Calculated properties

[r2SCAN+rVV10] Hf6Cu7Zn16 intermetallic [#225]: ρ_calc = 10.16 g/cm³, energy relative to the most stable decomposition products = -19 meV atom⁻¹, E_coh = 3.55 eV/atom, density of states at the Fermi level = 0.45 per eV per atom
[r2SCAN+rVV10] calcium zinc fluoride Ca2ZnF6 [#162]: ρ_calc = 3.57 g/cm³, energy relative to the most stable decomposition products = 141 meV atom⁻¹, E_coh = 4.86 eV/atom
[DFT (r2SCAN)] barium holmium oxide Ba3Ho4O9 [#155]: ρ_calc = 7.53 g/cm³, energy relative to the most stable decomposition products = 15 meV atom⁻¹
[DFT (r2SCAN)] lithium copper germanide Li2CuGe2 [#166]: ρ_calc = 5.15 g/cm³, energy relative to the most stable decomposition products = 163 meV atom⁻¹, E_coh = 3.09 eV/atom, density of states at the Fermi level = 0.23 per eV per atom
[DFT (r2SCAN)] spinel Co2CuSe4 [#227]: ρ_calc = 6.70 g/cm³, energy relative to the most stable decomposition products = -26 meV atom⁻¹, E_coh = 3.71 eV/atom, density of states at the Fermi level = 0.48 per eV per atom
[DFT (r2SCAN)] LaHfPt intermetallic [#129]: ρ_calc = 11.16 g/cm³, energy relative to the most stable decomposition products = -45 meV atom⁻¹, E_coh = 6.25 eV/atom, density of states at the Fermi level = 0.75 per eV per atom
[r2SCAN+rVV10] indium iridium oxide InIrO4 [#14]: ρ_calc = 8.81 g/cm³, energy relative to the most stable decomposition products = 26 meV atom⁻¹, E_coh = 4.88 eV/atom, density of states at the Fermi level = 0.17 per eV per atom
[DFT (r2SCAN)] CaNiAl4 intermetallic [#63]: ρ_calc = 3.28 g/cm³, energy relative to the most stable decomposition products = 25 meV atom⁻¹, E_coh = 3.95 eV/atom, density of states at the Fermi level = 0.30 per eV per atom
[r2SCAN+U] barium bismuth chromium fluoride Ba8BiCr7F40 [#1]: ρ_calc = 5.04 g/cm³, energy relative to the most stable decomposition products = 17 meV atom⁻¹
[DFT (r2SCAN)] Pd4Ba4Si4H [#146], spin-paired calculation: ρ_calc = 5.95 g/cm³, E_coh = 4.25 eV/atom, density of states at the Fermi level = 0.415 per eV per atom
[r2SCAN+rVV10] Sc2BiTe [Pbcm]: ρ_calc = 6.71 g/cm³, energy relative to the most stable decomposition products = -16 meV atom⁻¹, E_coh = 4.50 eV/atom, density of states at the Fermi level = 0.49 per eV per atom
[DFT (r2SCAN)] calcium nickel germanide Ca3Ni4Ge4 [#71]: ρ_calc = 5.40 g/cm³, energy relative to the most stable decomposition products = 27 meV atom⁻¹, E_coh = 4.22 eV/atom, density of states at the Fermi level = 0.54 per eV per atom